Calculated properties

Within HSE06, LuScS2Br2 (Pmm2) is found to have a calculated energy gap of 3.21 eV.

Within r²SCAN, Mg2Rh3Te (P-3m1, No. 164) is found to have an imaginary part of the interband dielectric function at 3 eV of 12 and an imaginary part of the interband dielectric function at 5 eV of 7.7.

Within r2SCAN shifted to the HSE06 gap, Na2RhF5 (Cmcm, No. 63) is found to have a lowest photon energy with direct absorption coefficient α_dir ≥ 1 μm⁻¹ of 3.27 eV, a calculated blueshift of the absorption onset from the bandgap of 0.35 eV, a lowest photon energy with direct absorption coefficient α_dir ≥ 10 μm⁻¹ of 3.30 eV, a linear absorption coefficient (direct transitions, 589 nm) of 0.00 per μm and a photovoltaic efficiency limit of a 0.5 μm film from direct optical transitions of 2.5 %.

Within HSE06, MgBeS2 (Cm) is found to have a calculated energy gap of 4.30 eV.

Within r²SCAN, La8Cu3O16 (P1, No. 1) is found to have a maximum local spin magnetic moment μ_spin within a sphere of 0.37 μ_B.

CaNb2O3(PO4)2 (C2/c) was studied in r2SCAN + spin-orbit coupling, where its VB spin splitting equals 0.00 meV, its VB spin-splitting coefficient α equals 0.00 eV Å, its conduction band spin-splitting energy equals 0.00 meV and its spin-splitting strength α in the conduction band equals 0.00 eV Å.

Y3Mg3IrPd2 (P-62m, No. 189) was studied in r²SCAN, where its position of the reflectivity dip equals 480 nm and its R_min at the reflectivity dip equals 43 %.

Sr5Ge2P6 (Pbam, No. 55) was studied in r2SCAN+rVV10, where its shortest Ge–P bond length equals 2.33 angstrom and its shortest Sr–P bond length equals 2.98 angstrom.

Within r²SCAN, CaAuZnGa2 (Imm2, No. 44) is found to have an ε1 at 633 nm of -0.49 and an ε″(633 nm) of 25.

Within r2SCAN+rVV10, NaLuSe2 (R-3m, No. 166) is found to have an abs(CQ) for Lu of 71.3 MHz, a highest pure quadrupole resonance frequency of lutetium of 15.3 MHz, an electric field gradient Vzz at Se of -0.096 ×10²¹ V/m² and a Se-site field-gradient asymmetry parameter of 0.00.

Within r²SCAN, La6CoRhPt2 (R3, No. 146) is found to have a ⟨ε2^inter⟩ (800–2500 nm) of 37.

TlMnSbI6 (P312, No. 149) was studied in r2SCAN+U+rVV10 shifted to the HSE06 gap, where its static refractive index n(0) equals 2.46, its ε_inf equals 6.08, its refractive index at 589 nm equals 2.76, its long-wavelength birefringence equals 0.042, its optical birefringence at 589 nm equals 0.069 and its lowest photon energy with direct absorption coefficient α_dir ≥ 1 μm⁻¹ equals 2.77 eV.